4H-carborundum, O_C–V_C center, hk configuration on C sites, total magnetic moment 1 μ_B for q = +1 and 0 μ_B for q = 0 / HISS + one-dimensional multiphonon theory with HSE06 coupling (remark: from an extrapolated curve; other routes probably dominate; such values missed their lab check badly, and real capture can be far faster) / hole capture cross-section σ_p at 300 K via direct multiphonon emission, defect charge q = 0 before capture 2.4e-22 cm²
beta-trisilicon tetranitride, Mg_Si–Ti_Si center, net spin moment: 0 μB for charge -2, 1 μB for charge -3 / HISS + one-dimensional multiphonon theory with HSE06 coupling (remark: the pair isn't bound at some charges; the repulsion is overstated; such values missed their lab check badly, and real capture can be far faster) / σ_n(T = 300 K) for direct multiphonon capture of an electron at a defect of charge -2 1.3e-20 cm²
ferroelectric orthorhombic hafnium dioxide, O_i, net spin moment: 1 μB for charge +1, 0 μB for charge 0 / HISS + one-dimensional multiphonon theory with HSE06 coupling (remark: one charge is never the lowest (negative U); such values missed their lab check badly, and real capture can be far faster) / hole capture cross-section σ_p at 300 K via direct multiphonon emission, defect charge q = 0 before capture 8.5e-16 cm²
wurtzite gallium(III) nitride, Zn_Ga–V_N center, net spin moment: 1 μB for charge +1, 0 μB for charge 0 / r2SCAN + one-dimensional multiphonon theory with HSE06 coupling (remark: one charge is never the lowest (negative U); other routes probably dominate; such values missed their lab check badly, and real capture can be far faster) / σ_n(T = 300 K) for direct multiphonon capture of an electron at a defect of charge +1 2.8e-17 cm²